Computed values

| Crystal | Symmetry | Case | Functional | Remark | Result |
|---|---|---|---|---|---|
| beta-silicon nitride | - | V(N)-Mg(Si) associate, charge 0, spin 1/2, on the N site with 3 Si at a mean 1.73 Å, about Cs symmetry, nucleus: N with 3 Si at 1.69 to 1.76 Å, 1.69 Å from the atom with the most spin, mean of 2 alike | DD-PBE0 on HSE06 geometries | this charge is never the stable one | isotropic ¹⁴N hfcc 5.32 MHz; ¹⁴N anisotropic hyperfine constant b (A∥ = a + 2b) 1.57 MHz; quadrupolar coupling constant CQ for nitrogen-14 -2.31 MHz; spin density integrated over the atom's Voronoi cell 0.028 electrons |
| aluminum nitride (AlN) | - | point defect H(i), charge 0, spin 1/2, about C3v symmetry, nucleus: N with 4 Al at 1.88 to 1.92 Å and 1 H at 2.11 Å, 2.11 Å from the atom with the most spin, mean of 3 alike | r²SCAN on HSE06 geometries | this charge is never the stable one; in a test radical the isotropic part was over 25% off the all-electron value | isotropic ¹⁴N hfcc 14.6 MHz; ¹⁴N anisotropic hyperfine constant b (A∥ = a + 2b) 3.72 MHz |
| wurtzite GaN | P63mc | interstitial Fe, charge +3, spin 5/2, about C3v symmetry, nucleus: N with 1 Fe at 1.94 Å and 4 Ga at 2.05 to 2.15 Å, 1.94 Å from the atom with the most spin, mean of 3 alike | DD-PBE0 on HSE06 geometries | - | isotropic ¹⁴N hfcc 5.25 MHz; ¹⁴N anisotropic hyperfine constant b (A∥ = a + 2b) -0.26 MHz; quadrupolar coupling constant CQ for nitrogen-14 0.24 MHz; spin density integrated over the atom's Voronoi cell 0.252 electrons |